[r2SCAN+rVV10] TlGdSe4 (P4/nbm): average electron effective mass = 0.36 m0
[r2SCAN+rVV10] RbLiUSe₃ (Cmcm, no. 63): average electron effective mass = 7.50 m0
[r2SCAN+rVV10] RbTlCuBr₄ (P-1, no. 2): average electron effective mass = 2.70 m0
[r2SCAN+rVV10] C₁₇H₁₃N (C2/c, no. 15): average electron effective mass = 3.00 m0